Calculated properties

Within HSE06 on r2SCAN geometries, an O atom (bonded to 1 In and 2 Ga; 3.74 Å from the defect) at an O vacancy (charge 0; the missing O was bonded to 1 In and 2 Ga; nearest metals Ga at 1.4 Å, In at 1.9 Å, Ga at 2.2 Å, In at 3.6 Å and Ga at 3.7 Å) in In-Ga-O in the amorphous phase (In:Ga at. ratio 1:1) (remark: such values missed their lab check; a learned potential made the glass) is found to have a ¹⁷O quadrupole coupling constant (C_Q) of 5.52 MHz.
Within HSE06 on r2SCAN geometries, an O atom (bonded to 2 In, 1 Ga and 1 Zn; 3.23 Å from the defect) at interstitial H (charge -1; as a hydroxyl; nearest metals Ga at 2.2 Å, Ga at 2.7 Å, Ga at 2.7 Å, Ga at 2.8 Å and In at 3.0 Å) in amorphous indium gallium zinc oxide with an atomic ratio of In:Ga:Zn = 1:4:1 (remark: such values missed their lab check; a learned potential made the glass; metals trap two of the electrons, and in HSE06 such forms are almost never as stable as charge +1; includes a lasting rearrangement of the glass) is found to have a ¹⁷O quadrupole coupling constant (C_Q) of -3.07 MHz.
An O atom (bonded to 1 In and 3 Zn; 1.96 Å from the defect) at interstitial H (charge +1; as a hydroxyl; nearest metals Zn at 2.3 Å, Zn at 2.5 Å, Zn at 2.5 Å, Zn at 2.5 Å and In at 2.6 Å) in In-Zn-O in the amorphous phase (In:Zn at. ratio 1:3) was studied in HSE06 on r2SCAN geometries (remark: such values missed their lab check; a learned potential made the glass), where its ¹⁷O quadrupole coupling constant (C_Q) equals 0.95 MHz.
An O atom (bonded to 1 In and 3 Zn; 3.43 Å from the defect) at an O vacancy with one H 3.0 Å away (charge -1; as H on metal; the missing O was bonded to 1 Ga and 2 Zn; the metals nearest to the vacant site are Ga at 1.6 Å, Zn at 1.7 Å, Zn at 2.0 Å, Zn at 3.0 Å and Zn at 3.2 Å) in amorphous indium gallium zinc oxide with an atomic ratio of In:Ga:Zn = 5:1:3 was studied in HSE06 on r2SCAN geometries (remark: such values missed their lab check; a learned potential made the glass; it may ionize in a larger cell; metals trap two of the electrons, and in HSE06 such forms are almost never as stable as charge +1), where its ¹⁷O quadrupole coupling constant (C_Q) equals -4.92 MHz.
Within HSE06 on r2SCAN geometries, an O atom (bonded to 3 In and 1 Zn at 1.92 to 2.48 Å) in amorphous In-Zn oxide (In:Zn = 1:2) (defect-free, quenched sample 5) (remark: such values missed their lab check; a learned potential made the glass) is found to have a ¹⁷O quadrupole coupling constant (C_Q) of -2.02 MHz.
An O atom (bonded to 2 In and 1 Ga at 1.83 to 2.12 Å) in amorphous indium gallium zinc oxide with an atomic ratio of In:Ga:Zn = 4:1:1 (non-defective cell, melt-quench realization 6) was studied in HSE06 on r2SCAN geometries (remark: such values missed their lab check; a learned potential made the glass), where its ¹⁷O quadrupole coupling constant (C_Q) equals 6.51 MHz.
Within HSE06 on r2SCAN geometries, an O atom (bonded to 3 Ga; 3.11 Å from the defect) at an O vacancy (charge +2; the missing O was bonded to 3 Ga; nearest metals Ga at 2.2 Å, Ga at 2.6 Å, Ga at 2.6 Å, Ga at 3.1 Å and Ga at 3.2 Å) in In-Ga-O in the amorphous phase (In:Ga at. ratio 1:2) (remark: such values missed their lab check; a learned potential made the glass; includes a lasting rearrangement of the glass; the sign means little, as η is near 1) is found to have a ¹⁷O quadrupole coupling constant (C_Q) of 5.61 MHz.
An O atom (bonded to 1 Ga and 2 Zn; 3.01 Å from the defect) at an O vacancy with one H 4.1 Å away (charge -1; as H on metal; the missing O was bonded to 2 Ga and 1 Zn; the metals nearest to the vacant site are Zn at 1.3 Å, Ga at 1.4 Å, Ga at 2.5 Å, Ga at 3.3 Å and Ga at 3.7 Å) in Ga-Zn-O in the amorphous phase (Ga:Zn at. ratio 2:1) was studied in LAK on r2SCAN geometries (remark: such values missed their lab check; a learned potential made the glass; metals trap two of the electrons; includes a lasting rearrangement of the glass), where its ¹⁷O quadrupole coupling constant (C_Q) equals 4.01 MHz.
Within LAK on r2SCAN geometries, an O atom (bonded to 2 Ga and 2 Zn; 2.59 Å from the defect) at interstitial H (charge -1; as a hydroxyl; nearest metals Ga at 2.4 Å, Ga at 2.6 Å, Ga at 2.6 Å, Zn at 2.7 Å and Zn at 2.8 Å) in amorphous In-Ga-Zn oxide (In:Ga:Zn = 1:1:4) (remark: such values missed their lab check; a learned potential made the glass; it may ionize in a larger cell; metals trap two of the electrons, and in HSE06 such forms are almost never as stable as charge +1; includes a lasting rearrangement of the glass) is found to have a ¹⁷O quadrupole coupling constant (C_Q) of 4.15 MHz.
Within r2SCAN meta-GGA, an O atom (bonded to 2 In and 1 Ga at 1.98 to 2.12 Å) in In-Ga-O in the amorphous phase (In:Ga at. ratio 1:5) (non-defective cell, melt-quench realization 7) (remark: such values missed their lab check; a learned potential made the glass) is found to have a ¹⁷O quadrupole coupling constant (C_Q) of 4.23 MHz and an EFG asymmetry parameter η of 0.49.
An O atom (bonded to 3 In and 1 Zn; 3.70 Å from the defect) at an O vacancy (charge +2; the missing O was bonded to 1 In and 2 Zn; nearest metals Zn at 2.1 Å, Zn at 2.1 Å, In at 2.5 Å, In at 3.4 Å and Zn at 3.5 Å) in amorphous In-Zn oxide (In:Zn = 1:1) was studied in r2SCAN meta-GGA (remark: such values missed their lab check; a learned potential made the glass), where its ¹⁷O quadrupole coupling constant (C_Q) equals 3.22 MHz and its EFG asymmetry parameter η equals 0.67.
An O atom (bonded to 1 In, 1 Ga and 1 Zn at 1.84 to 2.20 Å) in amorphous indium gallium zinc oxide with an atomic ratio of In:Ga:Zn = 2:3:1 (non-defective cell, melt-quench realization 6) was studied in HSE06 on r2SCAN geometries (remark: such values missed their lab check; a learned potential made the glass), where its ¹⁷O quadrupole coupling constant (C_Q) equals 4.37 MHz.
An O atom (bonded to 2 Ga and 1 Zn at 1.82 to 1.98 Å) in amorphous In-Ga-Zn oxide (In:Ga:Zn = 1:2:1) (defect-free, quenched sample 6) was studied in r2SCAN meta-GGA (remark: such values missed their lab check; a learned potential made the glass), where its ¹⁷O quadrupole coupling constant (C_Q) equals 5.94 MHz and its EFG asymmetry parameter η equals 0.34.
An O atom (bonded to 4 In; 2.87 Å from the defect) at interstitial H (charge -1; as a hydroxyl; nearest metals In at 2.3 Å, In at 2.7 Å, In at 2.7 Å, In at 2.8 Å and In at 3.1 Å) in amorphous In₂O₃ was studied in HSE06 on r2SCAN geometries (remark: such values missed their lab check; a learned potential made the glass; it may ionize in a larger cell; metals trap two of the electrons, and in HSE06 such forms are almost never as stable as charge +1; includes a lasting rearrangement of the glass; the sign means little, as η is near 1), where its ¹⁷O quadrupole coupling constant (C_Q) equals 2.14 MHz.
Within HSE06 on r2SCAN geometries, an O atom (bonded to 2 Ga and 2 Zn at 1.84 to 2.28 Å) in amorphous Ga-Zn oxide (Ga:Zn = 1:1) (defect-free, quenched sample 3) (remark: such values missed their lab check; a learned potential made the glass) is found to have a ¹⁷O quadrupole coupling constant (C_Q) of -2.54 MHz.
An O atom (bonded to 3 In and 1 Zn; 2.98 Å from the defect) at an O vacancy with one H 3.4 Å away (charge -1; as H on metal; the missing O was bonded to 2 In, 1 Ga and 1 Zn; the metals nearest to the vacant site are In at 1.9 Å, In at 1.9 Å, In at 2.5 Å, Zn at 2.5 Å and Ga at 3.3 Å) in amorphous In-Ga-Zn oxide (In:Ga:Zn = 3:1:1) was studied in LAK on r2SCAN geometries (remark: such values missed their lab check; a learned potential made the glass; metals trap two of the electrons, and in HSE06 such forms are almost never as stable as charge +1), where its ¹⁷O quadrupole coupling constant (C_Q) equals 2.21 MHz.
An O atom (bonded to 1 Ga and 3 Zn at 1.97 to 2.00 Å) in Ga-Zn-O in the amorphous phase (Ga:Zn at. ratio 1:5) (non-defective cell, melt-quench realization 6) was studied in HSE06 on r2SCAN geometries (remark: such values missed their lab check; a learned potential made the glass; the sign means little, as η is near 1), where its ¹⁷O quadrupole coupling constant (C_Q) equals 2.93 MHz.
An O atom (bonded to 3 Ga; 2.33 Å from the defect) at an O vacancy (charge +2; the missing O was bonded to 4 Ga; nearest metals Ga at 2.1 Å, Ga at 2.2 Å, Ga at 2.3 Å, Ga at 2.5 Å and Ga at 3.4 Å) in amorphous Ga₂O₃ was studied in HSE06 on r2SCAN geometries (remark: such values missed their lab check; a learned potential made the glass), where its ¹⁷O quadrupole coupling constant (C_Q) equals 7.72 MHz.
An O atom (bonded to 2 Ga and 1 Zn; 2.30 Å from the defect) at interstitial H (charge -1; as H on metal; nearest metals Ga at 1.5 Å, Zn at 2.1 Å, Ga at 2.5 Å, Ga at 2.8 Å and Ga at 2.9 Å) in Ga-Zn-O in the amorphous phase (Ga:Zn at. ratio 5:1) was studied in HSE06 on r2SCAN geometries (remark: such values missed their lab check; a learned potential made the glass; usually not the lowest form at this charge), where its ¹⁷O quadrupole coupling constant (C_Q) equals 5.30 MHz.
An O atom (bonded to 3 In; 2.82 Å from the defect) at two interstitial H from a split H2 (charge 0; as one H on metal and a hydroxyl; the metals nearest to either H are Zn at 1.7 Å, In at 2.1 Å, In at 2.6 Å, In at 2.8 Å and In at 2.9 Å) in In-Zn-O in the amorphous phase (In:Zn at. ratio 2:1) was studied in HSE06 on r2SCAN geometries (remark: such values missed their lab check; a learned potential made the glass), where its ¹⁷O quadrupole coupling constant (C_Q) equals 5.37 MHz.
Within LAK on r2SCAN geometries, an O atom (bonded to 1 In and 3 Zn; 2.16 Å from the defect) at an O vacancy (charge +2; the missing O was bonded to 3 In and 1 Zn; nearest metals In at 2.2 Å, Zn at 2.4 Å, In at 2.4 Å, In at 2.5 Å and Zn at 2.8 Å) in amorphous In-Ga-Zn oxide (In:Ga:Zn = 2:1:3) (remark: such values missed their lab check; a learned potential made the glass) is found to have a ¹⁷O quadrupole coupling constant (C_Q) of 1.97 MHz.
Within HSE06 on r2SCAN geometries, an O atom (bonded to 3 Ga; 2.90 Å from the defect) at an O vacancy holding one H (charge -1; as H on metal; the missing O was bonded to 2 In and 2 Ga; nearest metals Ga at 1.6 Å, In at 2.1 Å, Ga at 2.2 Å, In at 2.8 Å and Zn at 3.4 Å) in amorphous indium gallium zinc oxide with an atomic ratio of In:Ga:Zn = 3:2:1 (remark: such values missed their lab check; a learned potential made the glass; it may ionize in a larger cell; metals trap two of the electrons, and in HSE06 such forms are almost never as stable as charge +1) is found to have a ¹⁷O quadrupole coupling constant (C_Q) of 6.21 MHz.
Within r2SCAN meta-GGA, an O atom (bonded to 3 In at 2.07 to 2.14 Å) in amorphous In-Ga oxide (In:Ga = 3:1) (defect-free, quenched sample 8) (remark: such values missed their lab check; a learned potential made the glass) is found to have a ¹⁷O quadrupole coupling constant (C_Q) of 4.04 MHz and an EFG asymmetry parameter η of 0.37.
Within r2SCAN meta-GGA, an O atom (bonded to 1 In, 2 Ga and 1 Zn; 3.09 Å from the defect) at interstitial H (charge -1; as H on metal; nearest metals Ga at 1.7 Å, Zn at 2.2 Å, In at 2.2 Å, Zn at 2.8 Å and In at 3.1 Å) in amorphous indium gallium zinc oxide with an atomic ratio of In:Ga:Zn = 1:1:2 (remark: such values missed their lab check; a learned potential made the glass; usually not the lowest form at this charge) is found to have a ¹⁷O quadrupole coupling constant (C_Q) of 1.29 MHz and an EFG asymmetry parameter η of 0.74.